Computed values

DFT (r2SCAN) run on CuZn2WO6 (space group P1) (remark: without LO-TO splitting) finished: highest Γ-point phonon frequency = 843 cm-1